Relaxed structures from a DFT study of the reaction O-Pd(acac)* + HCOOH → O-Pd(O2CH)* + Hacac (co-reactant's ligand exchange; following O-H* + Pd(acac)2 → O-Pd(acac)* + Hacac; the grafted Pd is bonded to one O and one OH of the surface) on α-cristobalite SiO2(101) with 4.9 single silanols per nm²

They can include metastable forms, forms that only their symmetry keeps from distorting, and reference structures, such as a clean host or a free molecule. Many lattices were held, and may come from another functional. Learned potentials proposed many of the starting structures, and made any amorphous part.

A slab (6 C, 24 H, 68 O, 1 Pd and 32 Si atoms), relaxed in r2SCAN+rVV10 with the first 40 atoms held:
131
Lattice="12.8567 0 0 -2.0524 12.6918 0 0 0 27.5" pbc="T T F"
H 7.08 2.814 6
H 3.353 5.987 6
H -0.375 9.16 6
H 8.755 12.333 6
H 1.73 0.184 6.474
H 10.859 3.357 6.474
H 7.132 6.53 6.474
H 3.405 9.703 6.474
O 5.86 1.102 7.332
O 2.133 4.275 7.332
O 11.262 7.448 7.332
O 7.535 10.621 7.332
Si 6.589 2.542 7.355
Si 2.862 5.715 7.355
Si -0.866 8.888 7.355
Si 8.264 12.061 7.355
Si 2.254 0.294 7.843
O 9.266 0.518 7.774
Si 11.383 3.467 7.843
O 5.539 3.691 7.774
Si 7.656 6.64 7.843
O 1.812 6.864 7.774
Si 3.929 9.813 7.843
O 10.942 10.037 7.774
O 0 2.816 7.898
O 9.129 5.989 7.898
O 5.402 9.162 7.898
O 1.675 12.335 7.898
Si 5.232 0.017 8.345
O 2.383 1.84 8.29
Si 1.505 3.19 8.345
O 11.512 5.013 8.29
Si 10.634 6.363 8.345
O 7.785 8.186 8.29
Si 6.907 9.536 8.345
O 4.058 11.358 8.29
O 7.806 2.577 8.414
O 4.078 5.75 8.414
O 0.351 8.923 8.414
O 9.48 12.096 8.414
Si 9.095 1.714 8.852
O 10.407 2.664 8.868
Si 5.38 4.894 8.851
O 6.682 5.85 8.868
Si 1.65 8.069 8.856
O 2.961 9.011 8.866
Si 10.783 11.239 8.855
O -0.775 12.199 8.866
O 5.279 0.702 9.794
O 10.644 6.992 9.83
O 6.942 10.165 9.828
O 1.546 3.799 9.852
O 8.824 1.122 10.331
O 5.193 4.327 10.354
O 1.43 7.526 10.364
O 10.625 10.667 10.361
O 1.923 11.555 11.117
Si 4.661 0.322 11.226
O 0.065 2.125 11.209
Si 0.898 3.509 11.302
O 9.295 5.283 11.302
Si 10.035 6.724 11.298
O 5.575 8.459 11.289
Si 6.33 9.896 11.291
O 3.546 1.443 11.595
O -0.066 4.731 11.719
O 9.006 7.91 11.678
O 5.284 11.067 11.651
Si 9.382 1.269 11.841
O 10.853 0.611 11.904
Si 5.703 4.479 11.883
Si 1.979 7.696 11.88
Si -1.7 10.86 11.882
O 3.448 7.039 12.001
O 7.18 3.872 12.085
O -0.205 10.305 12.091
O 9.542 2.824 12.248
O 5.851 0.449 12.303
Si 12.343 1.067 12.295
O 2.124 9.233 12.348
O -1.652 12.426 12.301
O 2.056 3.405 12.448
Si 8.728 4.215 12.391
O 5.78 6.021 12.357
O 11.243 6.769 12.37
Si 4.972 7.418 12.379
O 7.523 9.938 12.381
Si 1.355 10.666 12.374
Si 3.429 2.59 12.706
O 4.66 3.622 12.792
Si -0.316 5.914 12.798
Si 8.839 9.087 12.785
O 10.144 10.04 12.847
Si 5.045 12.223 12.769
O 8.413 0.471 12.865
O 0.98 6.881 12.866
O 1.731 11.487 13.703
O 12.364 1.778 13.758
O 8.878 4.822 13.887
O 5.163 8.03 13.877
H 4.917 8.952 14.03
O 3.353 1.787 14.163
H 9.776 5.004 14.196
O 4.667 11.529 14.189
O -0.703 5.32 14.261
O 8.659 8.485 14.283
H 3.696 11.499 14.301
H 0.194 1.462 14.362
H 7.848 7.989 14.442
H -0.158 4.622 14.648
Pd 0.45 12.612 14.719
H 3.505 2.364 14.956
O -0.302 10.889 15.231
O 1.227 1.024 15.822
H 1.296 2.719 15.784
O 1.194 3.717 15.765
H -1.001 8.656 15.82
H 10.161 9.178 15.77
O 3.438 3.74 15.934
C 2.373 4.315 15.869
H 2.271 5.408 15.887
C -1.296 10.759 16.007
C 11.132 9.348 16.248
C 0.273 0.47 16.527
H 11.713 2.049 16.46
C 10.847 11.806 16.631
C 12.232 1.448 17.214
H 10.009 11.505 17.248
H 11.015 9.164 17.319
H 11.492 0.945 17.834
H -0.037 2.132 17.832

A slab (6 C, 24 H, 68 O, 1 Pd and 32 Si atoms), relaxed in r2SCAN+rVV10 with the first 40 atoms held:
131
Lattice="12.8567 0 0 -2.0524 12.6918 0 0 0 27.5" pbc="T T F"
H 7.08 2.814 6
H 3.353 5.987 6
H -0.375 9.16 6
H 8.755 12.333 6
H 1.73 0.184 6.474
H 10.859 3.357 6.474
H 7.132 6.53 6.474
H 3.405 9.703 6.474
O 5.86 1.102 7.332
O 2.133 4.275 7.332
O 11.262 7.448 7.332
O 7.535 10.621 7.332
Si 6.589 2.542 7.355
Si 2.862 5.715 7.355
Si -0.866 8.888 7.355
Si 8.264 12.061 7.355
Si 2.254 0.294 7.843
O 9.266 0.518 7.774
Si 11.383 3.467 7.843
O 5.539 3.691 7.774
Si 7.656 6.64 7.843
O 1.812 6.864 7.774
Si 3.929 9.813 7.843
O 10.942 10.037 7.774
O 0 2.816 7.898
O 9.129 5.989 7.898
O 5.402 9.162 7.898
O 1.675 12.335 7.898
Si 5.232 0.017 8.345
O 2.383 1.84 8.29
Si 1.505 3.19 8.345
O 11.512 5.013 8.29
Si 10.634 6.363 8.345
O 7.785 8.186 8.29
Si 6.907 9.536 8.345
O 4.058 11.358 8.29
O 7.806 2.577 8.414
O 4.078 5.75 8.414
O 0.351 8.923 8.414
O 9.48 12.096 8.414
Si 9.1 1.719 8.844
Si 5.377 4.89 8.842
O 10.409 2.669 8.866
O 6.679 5.846 8.869
Si 1.654 8.067 8.862
O 2.957 9.021 8.866
Si 10.777 11.241 8.857
O -0.771 12.19 8.868
O 5.289 0.649 9.826
O 1.587 3.817 9.834
O 10.667 6.988 9.835
O 6.889 10.175 9.827
O 8.845 1.14 10.324
O 5.164 4.252 10.311
O 1.492 7.516 10.378
O 10.553 10.713 10.37
O 0.112 2.11 11.148
O 1.859 11.606 11.234
Si 4.674 0.337 11.277
Si 0.904 3.517 11.258
O 9.204 5.354 11.277
Si 10.025 6.749 11.295
O 5.496 8.528 11.329
Si 6.282 9.946 11.306
O 3.586 1.504 11.603
O -0.098 4.726 11.611
O 9.045 7.978 11.65
O 5.276 11.144 11.702
Si 9.398 1.356 11.825
Si 5.703 4.472 11.818
O 10.861 0.683 11.93
Si 1.967 7.692 11.923
Si 11.083 10.892 11.892
O 7.158 3.817 12.03
O -0.294 10.283 12.019
O 5.825 6.036 12.143
O 9.584 2.92 12.186
O 3.446 7.089 12.174
Si 12.361 1.123 12.286
Si 8.681 4.253 12.349
O -1.676 12.454 12.34
O 5.812 0.429 12.407
O 2.04 3.444 12.428
O 11.202 6.697 12.407
Si 5.019 7.41 12.404
O 2.03 9.238 12.384
O 7.502 9.974 12.36
Si 1.236 10.652 12.396
Si 3.428 2.665 12.688
O 8.397 0.63 12.847
O 4.643 3.711 12.796
Si -0.326 5.845 12.764
Si 8.799 9.115 12.782
Si 5.094 12.296 12.841
O 0.932 6.856 12.853
O 10.086 10.091 12.883
O 12.39 1.956 13.693
O 1.436 11.36 13.834
O 8.748 4.838 13.86
O 5.439 7.84 13.907
H -0.591 4.114 14.104
O 3.357 1.854 14.153
O -0.568 5.08 14.182
H 9.572 5.239 14.157
O 8.557 8.458 14.246
H 0.251 1.776 14.323
O 4.996 11.725 14.336
H 7.655 8.13 14.383
H 4.863 8.447 14.423
H 4.374 11.008 14.552
Pd 2.318 0.064 14.721
H 3.349 2.404 14.947
H 1.543 10.367 14.924
O 3.734 9.444 15.136
O -0.747 11.194 15.284
O 1.557 9.6 15.644
C 2.72 9.045 15.702
H 9.857 9.657 15.69
O 1.265 1.377 15.763
C -1.669 11.245 16.161
H 2.735 8.143 16.331
H 11.983 2.758 16.541
H 11.353 9.15 16.463
C 10.578 9.918 16.472
C 0.331 1.012 16.584
C 10.717 12.402 16.808
C -0.332 2.158 17.28
H 10.06 9.931 17.431
H 9.919 12.263 17.525
H 0.423 2.807 17.731
H 11.823 1.819 18.041

A slab (5 C, 22 H, 66 O, 1 Pd and 32 Si atoms), relaxed in r2SCAN+rVV10 with the first 40 atoms held:
126
Lattice="12.8567 0 0 -2.0524 12.6918 0 0 0 27.5" pbc="T T F"
H 7.08 2.814 6
H 3.353 5.987 6
H -0.375 9.16 6
H 8.755 12.333 6
H 1.73 0.184 6.474
H 10.859 3.357 6.474
H 7.132 6.53 6.474
H 3.405 9.703 6.474
O 5.86 1.102 7.332
O 2.133 4.275 7.332
O 11.262 7.448 7.332
O 7.535 10.621 7.332
Si 6.589 2.542 7.355
Si 2.862 5.715 7.355
Si -0.866 8.888 7.355
Si 8.264 12.061 7.355
Si 2.254 0.294 7.843
O 9.266 0.518 7.774
Si 11.383 3.467 7.843
O 5.539 3.691 7.774
Si 7.656 6.64 7.843
O 1.812 6.864 7.774
Si 3.929 9.813 7.843
O 10.942 10.037 7.774
O 0 2.816 7.898
O 9.129 5.989 7.898
O 5.402 9.162 7.898
O 1.675 12.335 7.898
Si 5.232 0.017 8.345
O 2.383 1.84 8.29
Si 1.505 3.19 8.345
O 11.512 5.013 8.29
Si 10.634 6.363 8.345
O 7.785 8.186 8.29
Si 6.907 9.536 8.345
O 4.058 11.358 8.29
O 7.806 2.577 8.414
O 4.078 5.75 8.414
O 0.351 8.923 8.414
O 9.48 12.096 8.414
Si 9.101 1.716 8.848
Si 10.775 11.248 8.838
O 10.41 2.666 8.869
Si 5.379 4.891 8.856
O 6.682 5.847 8.866
Si 1.651 8.068 8.864
O 2.96 9.013 8.864
O -0.768 12.186 8.872
O 5.31 0.65 9.823
O 10.648 6.991 9.834
O 6.95 10.158 9.832
O 1.558 3.772 9.851
O 8.879 1.103 10.326
O 10.475 10.745 10.344
O 5.193 4.315 10.353
O 1.443 7.545 10.381
O 9.361 5.177 11.231
O 1.975 11.523 11.194
Si 4.696 0.302 11.271
O 0.24 2.007 11.296
Si 0.986 3.457 11.324
Si 10.056 6.636 11.294
O 5.599 8.401 11.253
Si 6.357 9.831 11.291
O 3.621 1.451 11.63
O -0.068 4.62 11.698
O 8.975 7.758 11.725
O -0.254 10.174 11.74
O 5.309 10.988 11.699
Si 9.458 1.226 11.828
Si 11.109 10.744 11.816
O 10.942 0.571 11.9
Si 5.722 4.445 11.882
Si 1.956 7.685 11.918
O 7.214 3.843 12.027
O 3.447 7.081 12.04
O 9.585 2.77 12.274
O 5.787 5.991 12.349
Si 1.206 10.624 12.322
O 5.874 0.354 12.386
Si 12.419 1.013 12.366
O 2.155 3.457 12.435
Si 8.758 4.162 12.352
O 11.257 6.667 12.373
Si 4.993 7.392 12.378
O 2.018 9.216 12.448
O 7.553 9.849 12.379
O -1.624 12.282 12.469
O 8.489 0.409 12.832
Si 3.474 2.575 12.796
O 4.732 3.59 12.824
Si -0.298 5.802 12.784
Si 8.838 8.96 12.805
O 10.168 9.884 12.791
Si 5.116 12.166 12.789
O 0.97 6.8 12.851
O 1.075 11.508 13.655
O 12.463 1.767 13.803
O 8.89 4.819 13.83
O 5.245 8.023 13.859
H 4.961 8.929 14.029
H 3.313 0.864 14.173
O 3.319 1.835 14.225
H 9.783 4.989 14.159
O -0.648 5.127 14.226
O 8.685 8.436 14.328
O 4.88 11.483 14.252
H -0.326 4.226 14.354
Pd -0.773 11.732 14.409
H 12.244 1.187 14.549
H 7.921 7.877 14.507
H 4.027 11.666 14.658
O 10.242 12 15.093
H 7.839 10.918 15.528
O -0.077 10.973 16.07
C 9.806 11.391 16.136
H 7.998 12.525 16.222
C 8.326 11.488 16.326
C -0.863 10.547 16.983
C 10.6 10.68 17.034
H 8.008 11.092 17.29
H 0.417 8.996 17.662
H 10.096 10.214 17.869
C -0.144 9.832 18.088
H 0.582 10.509 18.545
H -0.83 9.463 18.849

A slab (5 C, 22 H, 66 O, 1 Pd and 32 Si atoms), relaxed in r2SCAN+rVV10 with the first 40 atoms held:
126
Lattice="12.8567 0 0 -2.0524 12.6918 0 0 0 27.5" pbc="T T F"
H 7.08 2.814 6
H 3.353 5.987 6
H -0.375 9.16 6
H 8.755 12.333 6
H 1.73 0.184 6.474
H 10.859 3.357 6.474
H 7.132 6.53 6.474
H 3.405 9.703 6.474
O 5.86 1.102 7.332
O 2.133 4.275 7.332
O 11.262 7.448 7.332
O 7.535 10.621 7.332
Si 6.589 2.542 7.355
Si 2.862 5.715 7.355
Si -0.866 8.888 7.355
Si 8.264 12.061 7.355
Si 2.254 0.294 7.843
O 9.266 0.518 7.774
Si 11.383 3.467 7.843
O 5.539 3.691 7.774
Si 7.656 6.64 7.843
O 1.812 6.864 7.774
Si 3.929 9.813 7.843
O 10.942 10.037 7.774
O 0 2.816 7.898
O 9.129 5.989 7.898
O 5.402 9.162 7.898
O 1.675 12.335 7.898
Si 5.232 0.017 8.345
O 2.383 1.84 8.29
Si 1.505 3.19 8.345
O 11.512 5.013 8.29
Si 10.634 6.363 8.345
O 7.785 8.186 8.29
Si 6.907 9.536 8.345
O 4.058 11.358 8.29
O 7.806 2.577 8.414
O 4.078 5.75 8.414
O 0.351 8.923 8.414
O 9.48 12.096 8.414
Si 9.098 1.715 8.854
O 10.408 2.667 8.868
Si 5.378 4.893 8.851
O 6.682 5.846 8.869
Si 1.649 8.067 8.857
O 2.959 9.012 8.866
Si 10.783 11.241 8.858
O -0.773 12.199 8.865
O 5.261 0.702 9.797
O 1.568 3.808 9.837
O 10.648 6.977 9.84
O 6.937 10.158 9.831
O 8.845 1.132 10.341
O 5.171 4.329 10.353
O 1.424 7.515 10.359
O 10.618 10.702 10.375
O 1.905 11.564 11.132
Si 4.645 0.33 11.233
O 0.064 2.121 11.167
Si 0.88 3.515 11.261
O 9.234 5.305 11.299
Si 10.018 6.724 11.303
O 5.53 8.476 11.29
Si 6.308 9.901 11.29
O 3.536 1.457 11.616
O -0.111 4.732 11.618
O 5.28 11.093 11.637
O 9.018 7.938 11.666
Si 9.371 1.298 11.863
Si 5.668 4.494 11.884
Si 1.943 7.682 11.887
Si -1.719 10.895 11.902
O 10.85 0.665 11.977
O 3.417 7.035 12.027
O 7.135 3.865 12.089
O -0.228 10.334 12.109
O 5.836 0.463 12.308
Si 12.353 1.118 12.314
O 9.51 2.857 12.264
O 5.76 6.037 12.346
O 2.084 9.221 12.344
O -1.673 12.458 12.346
O 2.021 3.437 12.423
Si 8.676 4.237 12.392
O 11.202 6.717 12.407
Si 4.941 7.43 12.385
O 7.495 9.93 12.387
Si 1.339 10.666 12.388
Si 3.386 2.626 12.697
O 4.618 3.653 12.804
Si -0.334 5.855 12.767
O 0.927 6.862 12.85
Si 8.827 9.101 12.784
Si 5.032 12.235 12.767
O 8.394 0.492 12.871
O 10.116 10.073 12.853
O 12.431 1.938 13.725
O 1.728 11.467 13.722
O 8.797 4.852 13.889
O 5.156 8.037 13.88
H 4.892 8.951 14.049
H -0.521 4.135 14.15
O 3.26 1.821 14.161
O -0.609 5.099 14.185
H 9.676 5.11 14.193
O 4.65 11.528 14.179
O 8.66 8.479 14.275
H 3.677 11.492 14.286
H 0.215 1.635 14.395
H 7.833 8.014 14.446
Pd 0.407 12.58 14.716
H 3.165 2.371 14.948
O -0.319 10.86 15.27
H 10.332 9.078 15.653
O 1.184 1.001 15.755
C -1.297 10.751 16.077
H -0.883 8.663 16.169
C 11.14 9.342 16.345
H 11.661 2.004 16.426
C 0.272 0.473 16.51
C 10.861 11.808 16.69
C 12.249 1.478 17.186
H 10.05 11.526 17.349
H 10.761 9.231 17.362
H 0.007 2.224 17.695
H 11.568 1.012 17.895

A slab (1 C, 16 H, 66 O, 1 Pd and 32 Si atoms), relaxed in r2SCAN+rVV10 with the first 40 atoms held:
116
Lattice="12.8567 0 0 -2.0524 12.6918 0 0 0 27.5" pbc="T T F"
H 7.08 2.814 6
H 3.353 5.987 6
H -0.375 9.16 6
H 8.755 12.333 6
H 1.73 0.184 6.474
H 10.859 3.357 6.474
H 7.132 6.53 6.474
H 3.405 9.703 6.474
O 5.86 1.102 7.332
O 2.133 4.275 7.332
O 11.262 7.448 7.332
O 7.535 10.621 7.332
Si 6.589 2.542 7.355
Si 2.862 5.715 7.355
Si -0.866 8.888 7.355
Si 8.264 12.061 7.355
Si 2.254 0.294 7.843
O 9.266 0.518 7.774
Si 11.383 3.467 7.843
O 5.539 3.691 7.774
Si 7.656 6.64 7.843
O 1.812 6.864 7.774
Si 3.929 9.813 7.843
O 10.942 10.037 7.774
O 0 2.816 7.898
O 9.129 5.989 7.898
O 5.402 9.162 7.898
O 1.675 12.335 7.898
Si 5.232 0.017 8.345
O 2.383 1.84 8.29
Si 1.505 3.19 8.345
O 11.512 5.013 8.29
Si 10.634 6.363 8.345
O 7.785 8.186 8.29
Si 6.907 9.536 8.345
O 4.058 11.358 8.29
O 7.806 2.577 8.414
O 4.078 5.75 8.414
O 0.351 8.923 8.414
O 9.48 12.096 8.414
Si 5.379 4.894 8.85
Si 9.097 1.715 8.852
O 10.407 2.665 8.867
O 6.681 5.848 8.869
Si 1.649 8.068 8.858
O 2.959 9.013 8.866
Si 10.783 11.242 8.856
O -0.772 12.199 8.865
O 5.291 0.686 9.8
O 1.57 3.794 9.846
O 10.637 6.987 9.835
O 6.929 10.157 9.833
O 8.832 1.128 10.334
O 5.176 4.323 10.35
O 1.421 7.527 10.365
O 10.618 10.706 10.372
O 1.871 11.588 11.146
Si 4.633 0.344 11.221
O 0.017 2.147 11.176
Si 0.873 3.518 11.271
O 9.234 5.316 11.299
Si 10.012 6.74 11.304
O 5.506 8.487 11.29
Si 6.295 9.905 11.293
O 3.533 1.498 11.535
O -0.083 4.76 11.624
O 5.267 11.106 11.633
O 9.007 7.948 11.675
Si 9.357 1.302 11.854
Si 5.675 4.496 11.88
Si 1.932 7.696 11.896
Si -1.748 10.91 11.905
O 10.825 0.643 11.972
O 3.404 7.05 12.038
O 7.142 3.877 12.098
O -0.256 10.352 12.134
O 9.514 2.861 12.242
O 5.795 0.46 12.333
Si 12.319 1.133 12.314
O 5.745 6.04 12.335
O 2.069 9.243 12.345
O -1.695 12.477 12.344
O 2.005 3.395 12.443
Si 8.688 4.245 12.393
O 11.205 6.739 12.393
Si 4.933 7.436 12.389
O 7.468 9.924 12.402
Si 1.312 10.677 12.39
Si 3.391 2.62 12.672
O 4.629 3.639 12.798
Si -0.341 5.875 12.776
Si 8.809 9.103 12.804
O 10.075 10.107 12.846
Si 5.016 12.243 12.764
O 8.363 0.517 12.864
O 0.918 6.886 12.863
O 12.412 1.97 13.708
O 1.697 11.465 13.748
O 8.82 4.847 13.89
O 5.161 8.028 13.885
O 3.341 1.787 14.135
H 4.93 8.947 14.067
H -0.478 4.166 14.193
O -0.655 5.118 14.179
H 9.705 5.061 14.213
O 4.661 11.54 14.187
O 8.675 8.497 14.297
H 3.696 11.47 14.31
H -0.183 1.505 14.521
H 7.891 7.969 14.482
Pd 0.347 12.615 14.611
H 4.15 1.879 14.654
O -0.809 11.13 15.301
O 0.704 0.506 15.721
C -1.618 11.956 15.818
H 10.335 11.6 16.325

A slab (1 C, 16 H, 66 O, 1 Pd and 32 Si atoms), relaxed in r2SCAN+rVV10 with the first 40 atoms held:
116
Lattice="12.8567 0 0 -2.0524 12.6918 0 0 0 27.5" pbc="T T F"
H 7.08 2.814 6
H 3.353 5.987 6
H -0.375 9.16 6
H 8.755 12.333 6
H 1.73 0.184 6.474
H 10.859 3.357 6.474
H 7.132 6.53 6.474
H 3.405 9.703 6.474
O 5.86 1.102 7.332
O 2.133 4.275 7.332
O 11.262 7.448 7.332
O 7.535 10.621 7.332
Si 6.589 2.542 7.355
Si 2.862 5.715 7.355
Si -0.866 8.888 7.355
Si 8.264 12.061 7.355
Si 2.254 0.294 7.843
O 9.266 0.518 7.774
Si 11.383 3.467 7.843
O 5.539 3.691 7.774
Si 7.656 6.64 7.843
O 1.812 6.864 7.774
Si 3.929 9.813 7.843
O 10.942 10.037 7.774
O 0 2.816 7.898
O 9.129 5.989 7.898
O 5.402 9.162 7.898
O 1.675 12.335 7.898
Si 5.232 0.017 8.345
O 2.383 1.84 8.29
Si 1.505 3.19 8.345
O 11.512 5.013 8.29
Si 10.634 6.363 8.345
O 7.785 8.186 8.29
Si 6.907 9.536 8.345
O 4.058 11.358 8.29
O 7.806 2.577 8.414
O 4.078 5.75 8.414
O 0.351 8.923 8.414
O 9.48 12.096 8.414
Si 9.097 1.716 8.852
O 10.408 2.665 8.868
Si 5.378 4.894 8.85
O 6.682 5.847 8.869
Si 1.648 8.067 8.858
O 2.959 9.013 8.866
Si 10.784 11.242 8.856
O -0.772 12.199 8.865
O 5.29 0.686 9.801
O 1.57 3.794 9.845
O 10.637 6.986 9.836
O 6.931 10.156 9.833
O 8.833 1.128 10.334
O 5.175 4.323 10.352
O 1.421 7.525 10.365
O 10.619 10.707 10.372
O 1.877 11.581 11.146
Si 4.636 0.339 11.223
O 0.025 2.141 11.176
Si 0.876 3.514 11.271
O 9.24 5.31 11.3
Si 10.016 6.735 11.305
O 5.514 8.479 11.289
Si 6.299 9.899 11.293
O 3.534 1.489 11.541
O -0.084 4.752 11.627
O 5.268 11.097 11.635
O 9.009 7.941 11.679
Si 9.359 1.297 11.854
Si 5.676 4.491 11.88
Si 1.935 7.691 11.895
Si -1.744 10.907 11.905
O 10.829 0.64 11.969
O 3.408 7.046 12.035
O 7.144 3.872 12.093
O -0.252 10.349 12.133
O 9.515 2.856 12.246
O 5.8 0.454 12.333
Si 12.323 1.129 12.314
O 5.747 6.034 12.342
O 2.071 9.236 12.347
O 2.009 3.395 12.442
Si 8.689 4.24 12.392
O 11.21 6.736 12.393
Si 4.936 7.431 12.388
O 7.473 9.92 12.401
Si 1.316 10.67 12.39
O -1.693 12.473 12.35
Si 3.393 2.615 12.674
O 4.633 3.631 12.8
Si -0.339 5.87 12.776
Si 8.813 9.099 12.805
O 10.081 10.101 12.846
Si 5.02 12.236 12.764
O 8.368 0.51 12.864
O 0.924 6.877 12.863
O 12.413 1.967 13.708
O 1.702 11.456 13.749
O 8.815 4.842 13.891
O 5.161 8.027 13.884
O 3.334 1.784 14.137
H 4.926 8.946 14.062
H -0.485 4.162 14.191
O -0.653 5.116 14.181
H 9.697 5.065 14.214
O 4.665 11.534 14.187
O 8.676 8.497 14.299
H 3.7 11.466 14.311
H -0.185 1.499 14.52
H 7.884 7.981 14.487
Pd 0.349 12.604 14.609
H 4.108 1.919 14.697
O -0.805 11.113 15.289
O 0.699 0.485 15.712
C -1.622 11.935 15.801
H 10.328 11.575 16.298

A slab (1 C, 16 H, 66 O, 1 Pd and 32 Si atoms), relaxed in r2SCAN+rVV10 with the first 40 atoms held:
116
Lattice="12.8567 0 0 -2.0524 12.6918 0 0 0 27.5" pbc="T T F"
H 7.08 2.814 6
H 3.353 5.987 6
H -0.375 9.16 6
H 8.755 12.333 6
H 1.73 0.184 6.474
H 10.859 3.357 6.474
H 7.132 6.53 6.474
H 3.405 9.703 6.474
O 5.86 1.102 7.332
O 2.133 4.275 7.332
O 11.262 7.448 7.332
O 7.535 10.621 7.332
Si 6.589 2.542 7.355
Si 2.862 5.715 7.355
Si -0.866 8.888 7.355
Si 8.264 12.061 7.355
Si 2.254 0.294 7.843
O 9.266 0.518 7.774
Si 11.383 3.467 7.843
O 5.539 3.691 7.774
Si 7.656 6.64 7.843
O 1.812 6.864 7.774
Si 3.929 9.813 7.843
O 10.942 10.037 7.774
O 0 2.816 7.898
O 9.129 5.989 7.898
O 5.402 9.162 7.898
O 1.675 12.335 7.898
Si 5.232 0.017 8.345
O 2.383 1.84 8.29
Si 1.505 3.19 8.345
O 11.512 5.013 8.29
Si 10.634 6.363 8.345
O 7.785 8.186 8.29
Si 6.907 9.536 8.345
O 4.058 11.358 8.29
O 7.806 2.577 8.414
O 4.078 5.75 8.414
O 0.351 8.923 8.414
O 9.48 12.096 8.414
Si 5.376 4.894 8.847
Si 9.096 1.716 8.855
O 10.408 2.665 8.868
O 6.682 5.845 8.869
Si 1.651 8.069 8.855
O 2.959 9.016 8.865
Si 10.782 11.241 8.861
O -0.772 12.196 8.865
O 5.293 0.686 9.8
O 10.67 6.965 9.842
O 6.932 10.167 9.828
O 1.554 3.787 9.851
O 8.825 1.148 10.343
O 5.141 4.333 10.345
O 1.445 7.524 10.36
O 10.612 10.705 10.38
O 1.841 11.605 11.141
Si 4.627 0.35 11.218
O 0.028 2.131 11.2
Si 0.869 3.513 11.286
O 9.23 5.312 11.313
Si 10.046 6.715 11.308
O 5.533 8.466 11.266
Si 6.296 9.898 11.282
O 3.542 1.514 11.532
O -0.085 4.754 11.649
O 9.042 7.936 11.64
O 5.254 11.08 11.635
Si 9.343 1.301 11.869
Si 5.674 4.487 11.862
Si 1.953 7.713 11.889
Si -1.758 10.89 11.92
O 10.814 0.648 11.967
O 7.136 3.843 12.012
O 3.426 7.068 12.056
O -0.262 10.339 12.142
O 5.789 0.443 12.333
Si 12.309 1.121 12.332
O 9.483 2.85 12.306
O 5.772 6.029 12.336
O 2.09 9.265 12.321
O 2.012 3.398 12.449
Si 8.662 4.24 12.393
O 11.209 6.698 12.427
Si 4.964 7.428 12.38
O 7.476 9.917 12.386
Si 1.305 10.682 12.386
O -1.721 12.452 12.374
Si 3.398 2.63 12.674
O 4.638 3.646 12.803
Si -0.301 5.874 12.81
O 0.927 6.925 12.848
Si 8.802 9.069 12.775
Si 5.005 12.222 12.763
O 8.356 0.488 12.864
O 10.078 10.058 12.861
O 12.374 1.949 13.729
O 1.69 11.459 13.75
O 8.796 4.803 13.903
O 5.233 8.048 13.865
O 3.364 1.788 14.133
H 8.877 5.748 14.069
H 4.898 8.934 14.056
O 8.56 8.355 14.218
O 4.645 11.516 14.184
H -0.624 4.225 14.259
O -0.425 5.17 14.255
H 3.678 11.455 14.304
H -0.156 1.518 14.536
H 7.628 8.25 14.452
Pd 0.365 12.632 14.623
H 4.166 1.897 14.659
O -0.813 11.176 15.347
O 0.766 0.571 15.757
C -1.584 12.029 15.878
H 10.378 11.708 16.42

A slab (1 C, 16 H, 66 O, 1 Pd and 32 Si atoms), relaxed in r2SCAN+rVV10 with the first 40 atoms held:
116
Lattice="12.8567 0 0 -2.0524 12.6918 0 0 0 27.5" pbc="T T F"
H 7.08 2.814 6
H 3.353 5.987 6
H -0.375 9.16 6
H 8.755 12.333 6
H 1.73 0.184 6.474
H 10.859 3.357 6.474
H 7.132 6.53 6.474
H 3.405 9.703 6.474
O 5.86 1.102 7.332
O 2.133 4.275 7.332
O 11.262 7.448 7.332
O 7.535 10.621 7.332
Si 6.589 2.542 7.355
Si 2.862 5.715 7.355
Si -0.866 8.888 7.355
Si 8.264 12.061 7.355
Si 2.254 0.294 7.843
O 9.266 0.518 7.774
Si 11.383 3.467 7.843
O 5.539 3.691 7.774
Si 7.656 6.64 7.843
O 1.812 6.864 7.774
Si 3.929 9.813 7.843
O 10.942 10.037 7.774
O 0 2.816 7.898
O 9.129 5.989 7.898
O 5.402 9.162 7.898
O 1.675 12.335 7.898
Si 5.232 0.017 8.345
O 2.383 1.84 8.29
Si 1.505 3.19 8.345
O 11.512 5.013 8.29
Si 10.634 6.363 8.345
O 7.785 8.186 8.29
Si 6.907 9.536 8.345
O 4.058 11.358 8.29
O 7.806 2.577 8.414
O 4.078 5.75 8.414
O 0.351 8.923 8.414
O 9.48 12.096 8.414
Si 5.378 4.894 8.85
Si 9.097 1.715 8.852
O 10.408 2.665 8.868
O 6.682 5.847 8.869
Si 1.649 8.068 8.858
O 2.959 9.013 8.866
Si 10.784 11.243 8.856
O -0.772 12.199 8.866
O 5.289 0.687 9.8
O 1.57 3.795 9.845
O 10.64 6.985 9.836
O 6.931 10.156 9.834
O 8.833 1.128 10.335
O 5.173 4.322 10.35
O 1.423 7.525 10.364
O 10.619 10.706 10.372
O 1.881 11.579 11.144
Si 4.638 0.338 11.223
O 0.028 2.138 11.175
Si 0.878 3.513 11.271
O 9.242 5.309 11.299
Si 10.018 6.733 11.305
O 5.517 8.478 11.291
Si 6.301 9.899 11.294
O 3.533 1.484 11.545
O -0.084 4.749 11.628
O 5.271 11.096 11.638
O 9.013 7.939 11.681
Si 9.361 1.298 11.854
Si 5.677 4.489 11.878
Si 1.938 7.69 11.894
Si -1.742 10.905 11.904
O 10.83 0.64 11.967
O 3.41 7.045 12.032
O 7.145 3.869 12.088
O -0.249 10.348 12.128
O 9.516 2.856 12.248
O 5.803 0.455 12.33
Si 12.324 1.128 12.313
O 5.75 6.031 12.34
O 2.073 9.235 12.347
O 2.013 3.395 12.44
Si 8.689 4.239 12.391
O 11.211 6.731 12.395
Si 4.938 7.428 12.388
O 7.477 9.919 12.4
Si 1.319 10.669 12.388
O -1.692 12.471 12.35
Si 3.395 2.614 12.674
O 4.635 3.63 12.799
Si -0.335 5.867 12.778
Si 8.816 9.097 12.806
O 10.085 10.097 12.847
Si 5.022 12.237 12.766
O 8.369 0.511 12.865
O 0.925 6.877 12.861
O 12.414 1.967 13.707
O 1.704 11.458 13.747
O 8.808 4.844 13.889
O 5.162 8.021 13.885
O 3.335 1.785 14.139
H 4.923 8.937 14.067
H -0.483 4.16 14.191
O -0.64 5.115 14.185
H 9.687 5.074 14.215
O 4.665 11.538 14.19
O 8.678 8.495 14.3
H 3.7 11.471 14.313
H -0.183 1.499 14.518
H 7.886 7.98 14.487
Pd 0.353 12.604 14.61
H 4.099 1.934 14.709
O -0.802 11.111 15.282
O 0.7 0.482 15.711
C -1.619 11.93 15.796
H 10.331 11.567 16.291
